Computed values

HSE06 on r²SCAN+rVV10 geometries predicts that a free-standing (001) slab of polar orthorhombic (Pca21) Hf$_{0.5}$Zr$_{0.5}$O$_2$ with 6 cation layers (polar axis along c, alternating Hf/Zr layers, uptake of 2 HCl per 26 Å² on each face, face polarity labels taken from the as-cut slab) (remark: not checked against measurements; the film left that phase as it relaxed, and what it became depends on the search; sensitive to the arrangement of H) has a vacuum level at the polarization's positive face minus that at its negative face of 0.00 eV.